First-principles data

According to PBEsol, O substituting for N (site 3 of 3) in Ga2NAs (space group Pm) (1 in 6) has a ΔE_sub of -2.58 eV.